According to DFT-PBEsol, Vac_N-mediated F_N diffusion in B1 ZrN (path: the lowest for long-range travel) (remark: not checked against measurements) has a lowest principal value of the elastic dipole difference, saddle point minus orientation-averaged ground state (positive = expansive) of 4.0 eV, a second-largest eigenvalue of the migration dipole tensor P_sad − ⟨Pgs⟩, ground state averaged over its orientations, positive sign for dilation of 9.3 eV and a maximum eigenvalue of the elastic dipole difference P_saddle − ⟨Pgs⟩, with ⟨ ⟩ the average over orientations (positive = expansive) of 18.5 eV.

At the optB86b-vdW on r2SCAN geometries level, a Bi dopant on an Ir site in IrO₂ (P4₂/mnm) (chemical potentials bounded by the elemental phases or spontaneous vacancy formation, competing compounds not considered) (remark: not checked against measurements) shows a heat of solution of bulk bismuth at the Ir-rich limit of 0.78 eV and a heat of solution of bulk bismuth at the O-rich limit of -2.06 eV.

At the TASK level, H interstitial near the o-HfO₂(100)/a-SiO₂ interface (on the a-SiO₂ side, 1.9 Å from interface 1, bonds: 1 O at charge +1, 1 Si at charge -1) (remark: one site in one model; shallow levels aren't counted; its depth differs with its charge) shows a stable charge state with the Fermi level at the VBM of orthorhombic HfO₂ of 1 e and a favored charge state at EF = EC of orthorhombic HfO₂ of -1 e.

According to DFT-HSE06, an O monovacancy near the interface of ZnO(112̄0) capped with amorphous Al₂O₃ (2.1 Å into the amorphous Al2O3 from interface 1, total charge +2, reaction: H in the O vacancy + H on a nearby anion → the vacancy + H2) (remark: one path at one site in one model; only one step of a longer route, starting from an intermediate; the reactants have a lower arrangement; not checked against measurements) has a barrier for the forward reaction of 0.17 eV and a ΔE = E_final − E_initial of -0.23 eV.

At the r2SCAN+rVV10 on rev-vdW-DF2 geometries level, an ordered monolayer of the carboxylic acid C8H8O2 (R-COOH → RCOO* + ½ H2, R = benzyl) on bare Pt(111) (4.28 molecules per nm², 2 per cell) (remark: not checked against measurements) shows a monolayer formation energy per molecule from the uncoated substrate and the vapor (negative values favorable) of -0.90 eV and a work function of the bare surface of 5.83 eV.

At the r2SCAN+rVV10 level, the reaction Ge-Ge + CH3OH → Ge-OCH3 + H-Ge of one molecule with one Ge-Ge bond in amorphous GeSe (at one 2.72 Å bond picked as typical, with the attacked Ge bonded to 2 Se and 1 Ge, and the leaving Ge to 2 Se and 2 Ge at angles of 114°, 115° and 127° to the bond) (remark: this method missed its lab check on reaction energies; a learned potential made the glass; includes a lasting rearrangement of the glass) shows an overall reaction energy from the free gas molecule and guest-free glass to the product (negative if downhill) of 1.05 eV.

According to PBEsol ΔSCF on r2SCAN+rVV10 geometries, an O atom (in C2H8NOTi; bonded to H and Ti) of the adsorbed product of the step (O)2Ti(NMe2)2* + H2O → (O)2Ti(NMe2)(OH)* + HNMe2 (earlier: Ti(NMe2)4 binds at O-H and loses NMe2 as HNMe2, then the grafted group loses NMe2 as HNMe2 to another O-H) on hydroxylated anatase TiO₂(001) slab with 4.7 terminally bound OH per nm² of surface (surface coverage 0.78 nm⁻²) (remark: not checked against measurements; the real surface's full reconstruction is left out; one NMe2 had taken a further hydrogen beforehand, which the equation doesn't show; the product may have lower forms) has a XPS chemical shift of O 1s vs. O bonded to 2 H in H₂O(g) of -2.36 eV.

At the rev-vdW-DF2 level, an ordered monolayer of the carboxylic acid C7H6O2 (R-COOH → RCOO* + H*, R = phenyl, H* on a surface anion) on bare rutile SnO₂(110) (molecules packed at 4.66 per nm², 2 to a cell) (remark: not checked against measurements; sensitive to the slab's thickness) shows a monolayer formation energy per molecule from the uncoated substrate and the vapor (negative values favorable) of -2.25 eV and a ΔE_rxn per unit area (vs uncoated surface + gas, negative if exothermic) of -10.5 eV/nm².

At the PBEsol on rescaled r2SCAN geometries level, brittle cleavage parallel to the (011) crystallographic plane of PtSi (Pnma) (isostructural with MnP, b axis shortest and c longest, split between layers 1.03 Å apart to give two silicon-terminated surfaces) (remark: not checked against measurements; in r2SCAN the structure is unstable, or nearly so, even before it's strained) shows a relaxed W_sep (1×1 cell, total for the two surfaces) of 2.70 J/m², an unrelaxed cleavage energy (total for both faces) of 3.06 J/m² and a peak cohesive stress in unrelaxed cleavage, approximated by the stress at r2SCAN's peak-stress opening of 24.2 GPa.

According to r2SCAN+rVV10, the etch step ClF3(g) → ClF (on 1 Si) + 2 F (each on 1 Si) (ClF3 breaking its Cl-F bond) on bare (0001) surface of β-Si₃N₄ (A_cell = 1.50 nm²) (remark: not checked against measurements; the surface is metastable, as it has a lower form) has a relative energy of the product (separated reactants = 0) of -8.47 eV.

According to r2SCAN on HSE06 geometries, the Hf-Y pair (Hf_Zr–Y_Zr) in monoclinic ZrO₂ (P2₁/c) (charge +1, spin 1, about C1 symmetry, nucleus: O with 3 Zr at 2.07 to 2.17 Å, 2.67 Å from the atom with the most spin) has a ¹⁷O quadrupole coupling constant of 1.03 MHz and a net spin within the atom's Voronoi cell of 0.080 electrons.

According to HISS, a Ga-on-Sb antisite in zinc-blende GaSb (spin state with total moment 1 μB for defect charge -1 and 0 μB for defect charge -2) (remark: such values missed their lab check) has a vertical optical emission energy, conduction band to defect, charge -1 before capture of 0.61 eV and a vertical optical ionization energy, hole to the valence band, initial charge state -1 of 0.47 eV.